Task: estimate the r²SCAN result for NiPtCuGa (#47).
Answer: phonon energy at 50% accumulation of the 77 K electrical resistivity 11 meV